[DFT-PBEsol] t-tellurium, V_{Te}^{0}, 27-atom cell, from the pure elements (remark: doubtful): formation energy E_f = 1.2 eV [lab value: Te (P3121): vacancy formation energy 0.8 eV (single crystal, approximate, from quenched-in acceptor concentration attributed to vacancies, quenching)]
[DFT-PBE] As2Sb2Se3Te3, neutral Sb vacancy (next to 3 Se and 2 Te) in a sheet, 30-atom cell, from the pure elements: formation energy E_f = 1.2 eV
[PET-OMat-S (machine-learned potential)] Ge6Si in C2/m, neutral Ge vacancy (site 1 of 6), 42-atom cell, Si-rich: formation energy E_f = 2.7 eV
[PET-OMAD-S (machine-learned potential)] TiMo3S8 in P-6m2, neutral S interstitial, 36-atom cell, from the pure elements (remark: doubtful: it includes the strain energy of another functional's geometry): formation energy E_f = 1.8 eV
[DFT-PBE] InAlPAs in P3m1, V_{P}^{0}, 36-atom cell, from the pure elements (remark: doubtful: it includes the strain energy of another functional's geometry): formation energy E_f = 2.9 eV
[DFT-PBE] ordered Ge0.5Si0.5O2 in P21, V_{O}^{0} (site 1 of 4), 24-atom cell, from the pure elements (remark: doubtful: it includes the strain energy of another functional's geometry): formation energy E_f = 4.7 eV
[DFT-PBEsol] ScAl3O6 in R3, V_{O}^{0} (site 1 of 2), 40-atom cell, from the pure elements: formation energy E_f = 6.8 eV
[DFT-PBE] rock-salt zirconium mononitride in Fm-3m, V_{N}^{0}, 32-atom cell, Zr-rich: formation energy E_f = -0.4 eV
[MACE-MPA-0 (machine-learned potential)] RuCuAl4 in P4/mmm, neutral Al vacancy, 24-atom cell, from the pure elements: formation energy E_f = 1.7 eV
[SevenNet-l3i5 (machine-learned potential)] Hf3TiN4 in Pm-3m, neutral Ti-on-Hf antisite, 32-atom cell, from the pure elements: formation energy E_f = 0.2 eV
[DFT-r2SCAN] Zn4Se2TeS in I-42m, neutral Ar interstitial, 32-atom cell, from the pure elements: formation energy E_f = 3.9 eV
[DFT-PBEsol] ZrMoN2 in P-6m2, V_{N}^{0}, 36-atom cell, from the pure elements: formation energy E_f = 3.2 eV
[MACE-MPA-0 (machine-learned potential)] ordered Sc0.8In0.2N in C2/m, V_{Sc}^{0} (site 2 of 2), 30-atom cell, from the pure elements: formation energy E_f = 7.2 eV
[SevenNet-l3i5 (machine-learned potential)] CuPt-ordered Ga2AsSb in R3m, neutral Sb-on-As antisite, 28-atom cell, from the pure elements: formation energy E_f = 0.4 eV
[PET-MAD-S 1.6 (machine-learned potential)] CuPt-ordered In0.5Ga0.5Sb, V_{Sb}^{0} (next to 1 Ga and 3 In), 28-atom cell, from the pure elements: formation energy E_f = 2.0 eV
[DFT-PBEsol] HfZr2N3 in Cm, neutral N vacancy (site 1 of 6), 36-atom cell, from the pure elements: formation energy E_f = 3.6 eV
[SevenNet-l3i5 (machine-learned potential)] GeBi3SbTe7 in P3m1, V_{Te}^{0} (site 3 of 7), 36-atom cell, from the pure elements (remark: doubtful: it includes the strain energy of another functional's geometry): formation energy E_f = 1.2 eV
[DFT (LDA)] Pt3S2Se4 in C2/m, V_{Pt}^{0} (next to 4 S and 2 Se), 27-atom cell, from the pure elements (remark: doubtful: it includes the strain energy of another functional's geometry): formation energy E_f = 3.1 eV
[PET-MAD-S 1.6 (machine-learned potential)] Nb2Mo2Ge3Si5 in Amm2, neutral Si vacancy (next to 1 Ge, 3 Mo, 2 Nb and 4 Si), 36-atom cell, from the pure elements: formation energy E_f = 2.4 eV
[DFT-PBE] RhCoAl2 in P4/mmm, Rh_{Co}^{0}, 32-atom cell, from the pure elements: formation energy E_f = -0.9 eV
[DFT-PBE] LaAuGe in P63mc, neutral La vacancy, 24-atom cell, from the pure elements: formation energy E_f = 4.0 eV
[DFT-PBEsol] Ga3Al2As4Sb in Cm, Sb_{Ga}^{0} (site 1 of 3), 30-atom cell, from the pure elements: formation energy E_f = 2.2 eV
[DFT-PBE] Hf2CN in P-3m1, neutral C-on-N antisite, 36-atom cell, from the pure elements (remark: doubtful: it includes the strain energy of another functional's geometry): formation energy E_f = 2.0 eV
[SevenNet-0 (machine-learned potential)] TiRuO4 in P-421m, O_{i}^{0}, 24-atom cell, from the pure elements (remark: doubtful): formation energy E_f = 1.3 eV
[DFT-PBE] ordered Sn0.5Si0.5C in P3m1, C_{Si}^{0} (site 1 of 3), 36-atom cell, from the pure elements: formation energy E_f = 4.8 eV
[SevenNet-l3i5 (machine-learned potential)] 4H-SiC in P63mc, neutral C vacancy (site 2 of 2), 72-atom cell, Si-rich: formation energy E_f = 2.3 eV
[DFT-PBE] Hf3TiS4Se4 in P3m1, V_{Se}^{0} (site 1 of 4), 48-atom cell, from the pure elements (remark: doubtful: it includes the strain energy of another functional's geometry): formation energy E_f = 3.3 eV
[DFT-r2SCAN] MnRhP4 in P2/m, neutral P-on-Mn antisite, 24-atom cell, from the pure elements (remark: doubtful: it includes the strain energy of another functional's geometry): formation energy E_f = 4.2 eV
[DFT-PBEsol] PtAgCuZn in Pmm2, V_{Zn}^{0}, 32-atom cell, from the pure elements: formation energy E_f = 1.4 eV
[DFT-PBEsol] ordered TaAs0.5P0.5 in Imm2, P_{As}^{0}, 36-atom cell, from the pure elements: formation energy E_f = -0.8 eV
[DFT-PBE] ordered Hf0.875Zr0.125C in P4/mmm, V_{C}^{0} (site 3 of 4), 32-atom cell, from the pure elements: formation energy E_f = 1.4 eV
[DFT-PBE] Hf3Ge2 in P4/mbm, V_{Hf}^{0} (6-fold site), 30-atom cell, Hf-rich: formation energy E_f = 3.1 eV